| compound | symmetry | system | functional | remark | result |
|---|---|---|---|---|---|
| monoclinic CBr₄ | C2/c, #15 | pressure: 8 GPa | r2SCAN+D3(BJ) | - | minimum optical phonon frequency ω_min at the Γ point (imaginary modes negative) 29.86 cm-1 |
| In6WO12 | R-3 | +3.6% uniaxial strain along [0001], other dimensions held | DFT (PBEsol) | - | strain energy 11.70 meV per atom; uniaxial tensile stress (negative in compression) 8.399 GPa |
| Bi₂UO₆ | P3̄m1, #164 | - | DFT (r2SCAN) | - | CBM effective mass 3.50 m0 |
| Ni₂Fe₂Co₃Mn | P4̄m2, #115 | - | PET-OMat-S (machine-learned potential) | not the ground state; without LO-TO splitting | top zone-centre optical mode 293 cm-1 |
| Ga2BNP2 | Cm | - | SevenNet-l3i5 (machine-learned potential) | - | cell volume per atom 14.2 Å³/atom |
| BiPd₈Mg₆As | P2/m, #10 | - | PET-OMAD-S (machine-learned potential) | - | minimum optical phonon frequency ω_min at the Γ point (imaginary modes negative) 47.60 cm-1 |
| ordered Cd₀.₂Hg₀.₈Se | I4̄, #82 | - | DFT-LDA | - | cell volume per atom 27.5 Å³/atom |
| PdHfSb | P6̄2m, #189 | (0001) in-plane biaxial strain of -0.5% | DFT (r2SCAN) | - | near-Fermi-level density of states (DOS, window half-width ≈ 0.2 eV) 0.744 states/eV per atom; strain energy 0.532 meV per atom; average in-plane stress (σxx + σyy)/2 (tensile > 0) -0.762 GPa |